Calculated properties

rhombohedral La2SbBi in R-3m
functional: PET-OMat-S (machine-learned potential)
B0: 48 GPa

3C-carborundum in F-43m, (110) surface plane, 7.7 Å film with H-terminated surfaces
functional: PBE0@PBE
theoretical bandgap: 3.66 eV
expt.: bulk SiC (3C, F-43m): band gap 2.2 eV (bulk)

orthorhombic tantalum(V) oxide (Ta2O5) in Cmmm, (100) surface plane, thickness t = 9.7 Å
functional: r2SCAN
surface energy per unit area: 0.88 J m⁻²

orthorhombic ordered Mg0.5Zn0.5 in Pmmn, (100) surface plane, thickness t = 4.7 Å
functional: PBEsol
remark: doubtful
near-Fermi-level density of states (DOS, window half-width ≈ 0.2 eV): 0.394 states/eV per atom

orthorhombic K4Bi2O5 in Amm2
functional: SCAN
theoretical bandgap: 0.00 eV

monoclinic MgCdHgO3 in Cm
functional: r2SCAN
remark: doubtful: the gap is so narrow that the bands may be inverted
orientationally averaged effective hole mass (harmonic average): 0.317 m0

SbAsF6 in Pm
functional: PBE+D3(BJ)
unit cell dimension a: 4.431 Å
unit-cell edge length b: 7.245 Å
unit cell dimension c: 4.488 Å

D019 Ni3Sn, As_{Sn} center, 1 out of 6
functional: PBEsol
near-Fermi-level density of states (DOS, window half-width ≈ 0.4 eV): 0.773 states/eV per atom

tetragonal ordered InP0.5As0.5 in I-42d
functional: MACE-MPA-0 (machine-learned potential)
C44: 35.98 GPa

Hf3ZrS4Se4 in P3m1, sheet, 2 layers
functional: PBE+D3(BJ)
theoretical bandgap: 0.60 eV

wurtzite AlN in P63mc, (10-10) surface, 10.8 Å film
functional: PBE+D3(BJ)
E_vac − E_CBM: 3.01 eV
expt.: AlN (P63mc): electron affinity 1.9 eV

fluorite cadmium difluoride in Fm-3m, (110) surface plane, thickness t = 11.2 Å
functional: LDA
E_vac − E_CBM: 4.78 eV
expt.: CdF2 (fluorite, Fm-3m): electron affinity 4 eV (single crystal, photoemission yield)

monoclinic GeSiN2O in Cm, (010) surface plane, thickness t = 6.0 Å
functional: PBE+D3
E_vac − E_CBM: 4.76 eV

hexagonal Ir11Ni in P-6m2
functional: PBEsol
near-Fermi-level density of states (DOS, window half-width ≈ 0.4 eV): 1.304 states/eV per atom

hexagonal HfWN2 in P-6m2, (11-20) surface plane, thickness t = 4.4 Å
functional: r2SCAN
near-Fermi-level density of states (DOS, window half-width ≈ 0.2 eV): 0.776 states/eV per atom

tetragonal FeCoNi in I4mm, (100) surface plane, thickness t = 4.9 Å
functional: PBEsol
near-Fermi-level density of states (DOS, window half-width ≈ 0.2 eV): 1.235 states/eV per atom
near-EF spin polarization: -70.25 %
largest atomic spin magnetic moment: 2.811 Bohr magnetons

polar orthorhombic hafnium dioxide in Pca21, (100) surface plane, thickness t = 10.4 Å
functional: PBEsol
E_vac − E_CBM: 3.00 eV
expt.: HfO2 (phase not stated): electron affinity 2.5 eV

CuPt-ordered GaAs0.5Sb0.5 in R3m, (11-20) surface plane, thickness t = 8.5 Å
functional: optB88-vdW
E_vac − E_VBM: 4.80 eV

Pt4Ni4Ge3Si5 in Pm, Co substituting for Ni (next to 4 Pt and 6 Si), 1 in 8
functional: r2SCAN
remark: doubtful: it includes the strain energy of another functional's geometry
substitutional energy: -0.02 eV

wurtzite CdTe in P63mc, Ga substituting for Cd, 12.5% Ga
functional: r2SCAN
unit cell dimension a: 4.644 Å
unit cell dimension c: 7.541 Å
average of the 4 shortest interatomic distances from the doping site: 2.804 Å
volume change per atom: -0.248 %

monoclinic In2Sb2SeTe5 in Cm
functional: HSE06@PBE
theoretical bandgap: 0.68 eV

orthorhombic ordered W0.5Mo0.5Te2 in Pmma
functional: r2SCAN
theoretical bandgap: 0.88 eV

monoclinic Cs3Mg3BrCl8 in Cm
functional: r2SCAN
mean separation ⟨d⟩ between chlorine and its 2 closest neighbors: 2.506 Å
mean separation ⟨d⟩ between bromine and its 2 closest neighbors: 2.684 Å

trigonal Sc2InGaO6 in P-3m1, (10-10) surface plane, thickness t = 11.7 Å
functional: MACE-MPA-0 (machine-learned potential)
surface energy per unit area: 0.83 J m⁻²